Calculated properties

## β-Si$_3$N$_4$(0001) surface terminated with 6.0 NH$_2$ and 6.0 NH per nm², band of the skeletal bend at C bonded to O and Ru (mixed with the skeletal bend at Ru bonded to six C and N; 2 modes per cell) at the reacting site after the step Ru(dmbd)(CO)3 → Ru(dmbd)(CO)2* + CO (dmbd = 2,3-dimethylbutadiene), in-plane cell area of 1.5 nm²
DFT-PBEsol results
remark: not checked against measurements; the product may have lower forms; less sure, as it couples to atoms that were held
infrared intensity (per cell, field normal to the surface): 0.9 km/mol

## SiO$_2$(101) (α-cristobalite, 4.9 single silanols/nm²), band of the antisymmetric C-H stretch of CH3 bonded to N (the lower in wavenumber of 2 such; one mode per cell) at the reacting site after the step O-HfCl3* + MeNH2 → O-HfCl2(NHMe)* + HCl (earlier: HfCl4 binds at O-H and loses Cl as HCl), in-plane cell area of 1.6 nm²
r2SCAN+rVV10 results
remark: not checked against measurements; the product may have lower forms
infrared intensity (per cell, field normal to the surface): 0.0 km/mol

## bare p(2x2) Si(100) slab with buckled Si–Si dimers, band of the antisymmetric C-H stretch of CH3 bonded to N (the higher in wavenumber of 2 such; 9 modes per cell) at the reacting site after the step HfCp(NMe2)3 → Hf(C5H5)(NMe2)2* + NMe2*, in-plane cell area of 1.2 nm²
r2SCAN+rVV10 results
remark: not checked against measurements; the product may have lower forms
infrared intensity (per cell, field normal to the surface): 30 km/mol